Calculated properties

| crystal | space group | functional | ΔHf [eV/atom] |
|---|---|---|---|
| ZrFr₂As₂ | Ibam | r²SCAN+rVV10 | -0.84 |
| TlPd₂Na | P6₃/mmc | DFT-r2SCAN | -0.21 |